Calculated properties

rev-vdW-DF2 gives one sulfur atom incorporated on the silicon sublattice in the outermost plane of the silicon-terminated (101̄2) face of NbSi₂ a Δz of S from the topmost clean-surface atoms (positive outward) of 0.06 Å, an off-centre displacement of the sulfur atom of 0.16 Å, a nearest-neighbor S–Nb distance of 2.54 Å, a nearest-neighbor S–Si distance of 2.64 Å, a QTAIM charge of S of -0.91 e and a Δr_max (host atoms) of 0.12 Å.
rev-vdW-DF2 predicts that Al/Sc-terminated Al₃Sc(111) with S at the transition state for inward diffusion (sulfur coverage 1.1 nm⁻², connecting the most favorable sites at most 2.15 Å and 2.15–4.3 Å beneath the surface) (remark: the saddle leads to a state with a displaced host atom) has a Δz of S from the topmost clean-surface atoms (positive outward) of -3.42 Å, a nearest-neighbor S–Al distance of 2.27 Å, a nearest-neighbor S–Sc distance of 2.37 Å and a QTAIM charge of S of -2.02 e.
rev-vdW-DF2 predicts that a single S_Mo defect on a site 4.0 Å under the stepped (321) surface of Mo has a Δz of S from the topmost clean-surface atoms (positive outward) of -4.00 Å, an off-centre displacement of the sulfur atom of 0.25 Å, a nearest-neighbor S–Mo distance of 2.51 Å, a QTAIM charge of S of -0.93 e and a Δr_max (host atoms) of 0.13 Å.
rev-vdW-DF2 predicts that S in place of one Si atom 1.5 Å below the Si-terminated CoSi2(111) surface has a Δz of S from the topmost clean-surface atoms (positive outward) of -1.43 Å, an off-centre displacement of the sulfur atom of 0.03 Å, a nearest-neighbor S–Co distance of 2.22 Å, a QTAIM charge of S of -0.58 e and a Δr_max (host atoms) of 0.13 Å.
rev-vdW-DF2 gives a single sulfur atom substituted into the palladium lattice 2.3 Å beneath the (111) face (off-site relaxation of S) a Δz of S from the topmost clean-surface atoms (positive outward) of -1.55 Å, an off-centre displacement of the sulfur atom of 0.89 Å, a nearest-neighbor S–Pd distance of 2.25 Å, a QTAIM charge of S of -0.04 e and a Δr_max (host atoms) of 0.38 Å.
rev-vdW-DF2 gives S in place of one Ni atom in the top plane of the ferromagnetic Ni(111) surface a Δz of S from the topmost clean-surface atoms (positive outward) of -0.01 Å, an off-centre displacement of the sulfur atom of 0.19 Å, a nearest-neighbor S–Ni distance of 2.33 Å, a QTAIM charge of S of -0.57 e, a change in the slab's magnetic moment of -1.2 μB and a Δr_max (host atoms) of 0.04 Å.
rev-vdW-DF2 gives S_Al in Al₃Ti(110) (Al termination, depth 4.0 Å) a Δz of S from the topmost clean-surface atoms (positive outward) of -3.98 Å, an off-centre displacement of the sulfur atom of 0.02 Å, a nearest-neighbor S–Ti distance of 2.42 Å, a QTAIM charge of S of -1.38 e and a Δr_max (host atoms) of 0.32 Å.
rev-vdW-DF2 gives the S_Mo defect 1.1 Å beneath the Si-terminated surface of tetragonal MoSi₂(112) (off-site relaxation of S) (remark: metastable, as the impurity lies lower away from the site) a Δz of S from the topmost clean-surface atoms (positive outward) of 0.91 Å, an off-centre displacement of the sulfur atom of 2.38 Å, a nearest-neighbor S–Si distance of 2.16 Å, a QTAIM charge of S of -1.10 e and a Δr_max (host atoms) of 0.80 Å.
rev-vdW-DF2 predicts that a single S_Ru defect on a site 0.8 Å under the stepped (101̄5) surface of Ru (off-site relaxation of S) (remark: metastable, as the impurity lies lower away from the site) has a Δz of S from the topmost clean-surface atoms (positive outward) of 0.32 Å, an off-centre displacement of the sulfur atom of 1.46 Å, a nearest-neighbor S–Ru distance of 2.29 Å, a QTAIM charge of S of -0.45 e and a Δr_max (host atoms) of 0.28 Å.
rev-vdW-DF2 gives a single S_Ir defect on a site 0.7 Å under the stepped (211) surface of Ir (off-site relaxation of S) (remark: metastable, as the impurity lies lower away from the site) a Δz of S from the topmost clean-surface atoms (positive outward) of 0.55 Å, an off-centre displacement of the sulfur atom of 2.08 Å, a nearest-neighbor S–Ir distance of 2.24 Å, a QTAIM charge of S of -0.18 e and a Δr_max (host atoms) of 0.12 Å.
rev-vdW-DF2 gives a single S-for-Si substitution in the terminating Ni/Si plane of NiSi(111) (shortest axis b, longest axis c) a Δz of S from the topmost clean-surface atoms (positive outward) of 0.12 Å, an off-centre displacement of the sulfur atom of 0.19 Å, a nearest-neighbor S–Ni distance of 2.24 Å, a nearest-neighbor S–Si distance of 2.68 Å, a QTAIM charge of S of -0.52 e and a Δr_max (host atoms) of 0.13 Å.
rev-vdW-DF2 gives a single sulfur atom substituted into the tantalum lattice 2.2 Å beneath the (110) face a Δz of S from the topmost clean-surface atoms (positive outward) of -2.98 Å, an off-centre displacement of the sulfur atom of 0.73 Å, a nearest-neighbor S–Ta distance of 2.39 Å, a QTAIM charge of S of -1.26 e and a Δr_max (host atoms) of 1.09 Å.
rev-vdW-DF2 predicts that the transition state for diffusion of S into the Rh(111) surface (1.8 S atoms/nm², between its most stable site up to 2.15 Å deep and that 2.15 to 4.3 Å deep) (remark: the saddle leads to a state with a displaced host atom) has a Δz of S from the topmost clean-surface atoms (positive outward) of -0.27 Å, a nearest-neighbor S–Rh distance of 2.12 Å and a QTAIM charge of S of -0.19 e.